First-principles data

Cu2CdGeSe2S2 in P1; r2SCANh; energy of mixing from Cu2CdGeSe4 and Cu2CdGeS4 in the I-4 structure: 3.513 meV/atom